First-principles data

CuAuO in #67 / PBE+U / calculated occupied-unoccupied gap 0.194 eV